Simulation summary

Within r²SCAN, Sn₃Br₄I₂ (space group #164) is found to have an electron effective mass of 0.54 electron masses.
Within r²SCAN+D3(BJ)-ATM, Cs₂SeI₆ (space group #225) is found to have an electron effective mass of 0.25 electron masses.
Within r²SCAN+D3(BJ), CClSb (space group #107) (at 1.5 GPa) is found to have an electron effective mass of 0.76 electron masses.
Within r²SCAN, Ga₂Si₂Se₇ (space group #12) (remark: doubtful: the gap is so narrow that the bands may be inverted) is found to have an electron effective mass of 0.50 electron masses.
Within MS-PBEl, C₂₄H₁₈NPS (space group #2) (at 2 GPa) is found to have an electron effective mass of 3.49 electron masses.
Within LDA, As₂Se₃ (arsenic triselenide) (space group #12) (at 4.5 GPa) is found to have an electron effective mass of 0.20 electron masses. Measurements on As2Se3 (phase not stated) at ambient pressure find an electron mass of 0.36 m_e.
Sr3Ta2O8 (space group R-3m) (-1% uniaxial strain along [1-100]) was studied in r²SCAN (remark: doubtful: the cells may differ in a second way, such as a distortion that only some of them made, so their differences needn't come from the stated change), where its electron effective mass equals 0.44 electron masses.
C₂Cl₂FNS (space group #19) (+1.2% biaxial strain in the (001) plane) was studied in rVV10, where its electron effective mass equals 2.70 electron masses.
Within r²SCAN, RaAs₂O₆ (space group #162) (+2.4% uniaxial strain along [1-100]) is found to have an electron effective mass of 0.41 electron masses.
ZnTa₂O₆ (zinc tantalate) (space group #5) (+1.2% biaxial strain in the (001) plane) was studied in r²SCAN (remark: doubtful), where its electron effective mass equals 1.27 electron masses.
chrysene (C₁₈H₁₂) (at 1.5 GPa) was studied in HISS, where its electron effective mass equals 0.96 electron masses.
Within GLLB-SC, HgZn₂S₂Te (space group #119) (at 1.5 GPa) is found to have an electron effective mass of 0.11 electron masses.
Within rVV10, C₁₂H₄Cl₄S₄ (space group #14) (at 4 GPa) (remark: doubtful) is found to have an electron effective mass of 7.06 electron masses.
ReRbCsO₄ (space group #82) was studied in PBEsol, where its electron effective mass equals 1.94 electron masses.
Within GAM, InGaZnO₄ (IGZO) (space group #160) (+1.5% biaxial strain in the (11-20) plane) is found to have an electron effective mass of 0.18 electron masses. Experimentally, unstrained InGaZnO4 (amorphous) has an electron mass of 0.34 m_e.
C₁₀H₂F₄O₂S (space group #2) was studied in GAM, where its electron effective mass equals 1.06 electron masses.
Within PBEsol, BiAg₂SbO₄ (space group #5) is found to have an electron effective mass of 0.75 electron masses.
hexagonal strontium nickelate (at 3 GPa) was studied in PBEsol, where its electron effective mass equals 1.17 electron masses.
Within HSE06, orthorhombic potassium niobate (at 5 GPa) is found to have an electron effective mass of 0.47 electron masses.
SiSe₂ (silicon diselenide) (space group #164) was studied in r²SCAN+D3(BJ), where its electron effective mass equals 0.32 electron masses.
Within SCAN, Al₆ScBN₈ (space group #156) is found to have an electron effective mass of 1.15 electron masses.
TlICl₆ (space group #166) was studied in WC, where its electron effective mass equals 0.51 electron masses.
Within rev-vdW-DF2, La2GeCl2 (space group R-3m) (+0.8% biaxial strain in the (0001) plane) is found to have an electron effective mass of 0.38 electron masses.
CaTlSbCl₆ (space group #149) was studied in MS2, where its electron effective mass equals 1.22 electron masses.
Within LDA, SrTaF7 (space group P21/m) (remark: doubtful) is found to have an electron effective mass of 4.98 electron masses.
Zn₄CdS₂Se₃ (space group #44) (-3% biaxial strain in the (100) plane) was studied in PBEsol, where its electron effective mass equals 0.12 electron masses.
SnSc₂ZnO₆ (space group #146) was studied in MS-B86bl, where its electron effective mass equals 0.45 electron masses.
CdBaO₂ (space group #129) was studied in PBEsol+D3(BJ), where its electron effective mass equals 0.24 electron masses.
Within r²SCAN, V₂CuScO₇ (space group #5) (remark: doubtful) is found to have an electron effective mass of 1.78 electron masses.
Within PBEsol, AlGaBSb₃ (space group #9) (P1 order with 71% unlike pairs) is found to have an electron effective mass of 0.28 electron masses.
C₂₂H₁₂S₄ (space group #2) (at 3 GPa) was studied in r²SCAN+rVV10, where its electron effective mass equals 2.43 electron masses.
Within rVV10, C₂₃H₁₁F₅Se₂S₂ (space group #2) is found to have an electron effective mass of 4.53 electron masses.